First-principles data

S substituting for Cu at the Σ5 (310)[001] symmetric tilt grain boundary in θ-CuAl2, 2.2 solute atoms per nm²
functional: LAK + Landauer transport
remark: the same calculation in r2SCAN missed its lab check on pure metals' clean boundaries; may include another fault beside the boundary; the solute changed the boundary's structure; may not be converged
added area-specific resistance vs. the undoped boundary: 0.333 fΩ m²
Sharvin-corrected specific resistance: 0.857 fΩ m²
1 − T̄ (T̄ = mean electron transmission probability): 43.7 %
G/A (Landauer): 0.5105 ×10¹⁵ S/m²

P at the Σ5 (310)[001] symmetric tilt grain boundary in bcc W, interstitial, 3.15 solute atoms per nm²
functional: PBEsol + Landauer transport
remark: the same calculation in r2SCAN missed its lab check on pure metals' clean boundaries; the solute changed the boundary's structure; may not be converged
added area-specific resistance vs. the undoped boundary: 0.060 fΩ m²
Sharvin-corrected specific resistance: 1.08 fΩ m²
1 − T̄ (T̄ = mean electron transmission probability): 50.8 %
G/A (Landauer): 0.4683 ×10¹⁵ S/m²

H solute at the Σ9 (114)[11̄0] STGB in fcc Rh, interstitial site, solute coverage 3.26 atoms/nm²
functional: r²SCAN + Landauer transport
remark: this method missed its lab check on pure metals' clean boundaries; may not be converged; the boundary changed form in its last relaxation
added area-specific resistance vs. the undoped boundary: 0.031 fΩ m²
Sharvin-corrected specific resistance: 0.440 fΩ m²
1 − T̄ (T̄ = mean electron transmission probability): 51.0 %
G/A (Landauer): 1.159 ×10¹⁵ S/m²

Cu-decorated Σ11 (113)[11̄0] STGB of FCC Al, occupying Al lattice sites, 1.08 solutes per nm²
functional: PBEsol + Landauer transport
remark: the same calculation in r2SCAN missed its lab check on pure metals' clean boundaries; may not be converged
added area-specific resistance vs. the undoped boundary: 0.019 fΩ m²
Sharvin-corrected specific resistance: 0.309 fΩ m²
1 − T̄ (T̄ = mean electron transmission probability): 31.9 %
G/A (Landauer): 1.032 ×10¹⁵ S/m²